Compound, Symmetry, Theory, Result, measured
C₁₀H₈CdN₂O₂S₂, "P2₁/c, monoclinic", r2SCAN+rVV10, C 2p electron count per atom (filled states) 2.6; VBM-referenced center of mass of the occupied C 2p partial DOS -5.68 eV; O 2p electron count per atom (filled states) 4.6; VBM-referenced center of mass of the occupied O 2p partial DOS -3.67 eV; S 3p electron count per atom (filled states) 4.5; VBM-referenced center of mass of the occupied S 3p partial DOS -2.65 eV, -
ScPt₉Sn₂, "P4/mmm, tetragonal", r2SCAN, Fermi-level density of states g(E_F) in the presence of SOC 0.43 per eV per atom, -
Ra₂LuAsO₆, "Fm3̄m, cubic", r2SCAN with spin–orbit coupling, valence-band spin splitting 0.00 meV; k-linear spin-splitting coefficient of the valence band 0.00 eV Å; spin splitting of the conduction band 0.00 meV; conduction-band spin-splitting coefficient α 0.00 eV Å, -
Tl₂HgUCl₆, "P1, triclinic", r2SCAN+U shifted to the HSE06 gap, refractive index at 589 nm for light polarized at 21° to a 1.82; refractive index at 589 nm for light polarized at 10° to b 1.84; refractive index approximately perpendicular to (001) at a wavelength of 589 nm 1.87, -
CaIr₂AlSi, "P4/nmm, tetragonal", r2SCAN, Fermi-level density of states g(E_F) in the presence of SOC 0.31 per eV per atom; cohesive energy including spin-orbit coupling 5.58 eV atom⁻¹, -
ZrTiZn4, Pmmm, r2SCAN, cell volume per atom 16 Å3/atom, -
Hf₂NbNi, "P4/mmm, tetragonal", r2SCAN, spectral reflectance R(λ) at 450 nm 50 %; spectral reflectance R(λ) at 550 nm 62 %; spectral reflectance R(λ) at 633 nm 68 %; spectral reflectance R(λ) at 650 nm 69 %, -
HfCoRhAl, "F4̄3m, cubic", r2SCAN, Hf 5d electron count per atom (filled states) 3.1; E_F-referenced center of mass of the occupied Hf 5d partial DOS -3.06 eV; Co 3d electron count per atom (filled states) 7.8; E_F-referenced center of mass of the occupied Co 3d partial DOS -2.21 eV; Rh 4d electron count per atom (filled states) 8.3; E_F-referenced center of mass of the occupied Rh 4d partial DOS -3.32 eV, -
CaCu₂Zn₃, "P6/mmm, hexagonal", r2SCAN, λ at the reflectance dip 420 nm; reflectance at the local minimum of the reflection spectrum 35 %, -
Sn₅SbSe₇, "Cmcm, orthorhombic", r2SCAN+rVV10, electronic DOS at the Fermi energy 0.36 per eV per atom, -
Na₃IrO₄, "Cmmm, orthorhombic", r2SCAN, mean Bader basin volume V_Bader of Na 7.8 Å3; mean Bader basin volume V_Bader of Ir 12.3 Å3; mean Bader basin volume V_Bader of O 14.2 Å3, -
Cs₂PdH₂, "Pnnm, orthorhombic", r2SCAN+rVV10, electric field gradient V_zz at Cs 11.4 ×10²¹ V/m²; EFG asymmetry parameter η at the Cs site 0.11; Cs NQCC (absolute value) 0.942 MHz; max. NQR freq. (Cs) 0.202 MHz; electric field gradient V_zz at H 0.85 ×10²¹ V/m²; EFG asymmetry parameter η at the H site 0.02, -
FeTiF₆, "P1̄, triclinic", r2SCAN+U, shear modulus 19.8 GPa; Young's modulus of elasticity 42.2 GPa; Poisson's ratio 0.06; density 3.36 g/cc; inverse volume compressibility 12.1 GPa; A_U 8.0, -
beta-ZrI₂, -, r2SCAN with spin–orbit coupling, r²SCAN energy gap with spin-orbit interaction 0.29 eV, "band gap 0.1 eV (β (WTe2 type), approximate, electrical)"
KNpI₆, "C2/m, monoclinic", r2SCAN+rVV10 shifted to the HSE06 gap, static index of refraction (electronic only) 2.65; ion-clamped dielectric constant 7.02; 589 nm refractive index 2.04; birefringence in the long-wavelength limit 0.259; optical birefringence at 589 nm 0.352; direct-transition absorption onset at α = 1 × 10⁴ cm⁻¹ 0.61 eV, -
In3PO4, P63, GW (G0W0 from r2SCAN), calculated minimum vertical gap between the valence and conduction bands 2.79 eV; quasiparticle residue at the top of the valence band 0.78; quasiparticle weight at the conduction band minimum 0.79; calculated band gap including spin-orbit coupling 1.85 eV; calculated min. direct gap (incl. SOC) 2.78 eV, -
KAs₄O₆Br, "P6/mmm, hexagonal", r2SCAN+rVV10, inverse volume compressibility 35.4 GPa, -
BaMnSnS4, Fdd2, r2SCAN+rVV10, B_0 37 GPa, -
Na₂Be₂Si₃O₉, "Pnma, orthorhombic", r2SCAN, electric field gradient V_zz at Na 0.72 ×10²¹ V/m²; EFG asymmetry parameter η at the Na site 0.36; Na NQCC (absolute value) 1.80 MHz; max. NQR freq. (Na) 0.920 MHz; electric field gradient V_zz at Be 0.33 ×10²¹ V/m²; EFG asymmetry parameter η at the Be site 0.77, -
CaGa₂SnO₆, "R3̄, rhombohedral", r2SCAN, "effective hole mass parallel to the ab plane 2.9 mₑ; c-axis hole mass m_h,c 22 mₑ", -
BaNiRhAs₂, "I4̄m2, tetragonal", r2SCAN, electronic DOS at the Fermi energy 0.81 per eV per atom, -
U₂W₃Si₄, "P2₁/c, monoclinic", r2SCAN, "resistivity × MFP, worst axis 30.3 ×10⁻¹⁶ Ω m²; spin polarization of the current -27 %", -
NiIrSbO₆, "P4₂nm, tetragonal", r2SCAN+U, valence-band separation E_v1 − E_v2 within the VBM spin channel 0.00 eV, -
Fe6Co5Ir, Immm, r2SCAN, absolute local spin moment on Fe including SOC 3.13 μ_B; absolute local spin moment on Co including SOC 1.98 μ_B; absolute local spin moment on Ir including SOC 0.84 μ_B; total spin magnetic moment with spin-orbit coupling 28.31 μB per formula unit, -
MgPd₃Sn₂, "C2/m, monoclinic", r2SCAN, ΔE_f -0.5 eV atom⁻¹, -
NaLi2IrCl8, P-1, r2SCAN+rVV10, cell volume per atom 22 Å3/atom, -
La₆Ge₂Si, "Immm, orthorhombic", r2SCAN, interband imaginary permittivity ε″ at 0.5 eV 70; interband imaginary permittivity ε″ at 0.75 eV 45; interband imaginary permittivity ε″ at 1 eV 32; interband imaginary permittivity ε″ at 1.25 eV 31; interband imaginary permittivity ε″ at 1.5 eV 26; interband imaginary permittivity ε″ at 2 eV 23, -
RbTlCuCl₅, "C2/c, monoclinic", HSE06, calculated bandgap energy 0.8 eV, -
MoO2, Fm-3m, r2SCAN+U, mean Bader basin volume V_Bader of Mo 10.3 Å3; mean Bader basin volume V_Bader of O 9.9 Å3, -
C14 ScFe₂, "P6₃/mmc, hexagonal", r2SCAN, elastic constant C11 199 GPa; elastic constant C12 69.4 GPa; elastic constant C13 70.0 GPa; elastic constant C33 194 GPa; elastic constant C44 42.7 GPa, -
Ni₈SiB₂, "C2/m, monoclinic", r2SCAN, bare plasma frequency ω_pl 3.58 eV; rms Fermi velocity ⟨v_F²⟩^(1/2) 2.95 ×10⁵ m/s; resistivity–mean free path product (ρλ) 12.1 ×10⁻¹⁶ Ω m²; lowest plasma frequency ω_p 3.35 eV; largest principal plasma frequency 3.89 eV; best-axis ρλ 10.6 ×10⁻¹⁶ Ω m², -
Zn₂SnSb₃, "Cc, monoclinic", r2SCAN+rVV10, Fermi-level density of states g(E_F) in the presence of SOC 0.39 per eV per atom, -